DFT results

At the r2SCAN ΔSCF level, the S–S complex (S_C–S_C) in 4H-SiC in P63mc (4H polytype, charge 0, on the C site with 4 Si at 1.89 Å and the C site with 4 Si at 1.88 to 1.90 Å, atom: S with 4 Si at 2.17 to 2.54 Å, part of the defect) (remark: such values missed their lab check, which had only other elements) shows a S 2p binding energy minus that of sulfur substituting for carbon in charge state +2 of -1.52 eV, an initial-state component of the S 2p XPS chemical shift, referenced to sulfur substituting for carbon in the +2 charge state of -1.46 eV and a core-hole screening contribution to the S 2p binding-energy shift with respect to substitutional S_C with charge +2 of -0.06 eV.